Calculated properties

When Ge on La's site next to Y on La's site in hexagonal La2O3 (P-3m1) (charge 0, spin 1/2, about Cs symmetry, nucleus: La with 7 O at 2.34 to 2.70 Å, 3.45 Å from the atom with the most spin, mean of 2 alike) is calculated with DD-PBE0 on HSE06 geometries (remark: this charge is never the stable one; the isotropic part lacks core polarization), the isotropic HFCC for lanthanum-139 is 16.7 MHz and the anisotropic HF constant b of ¹³⁹La (defined by A∥ = a + 2b) is 0.75 MHz.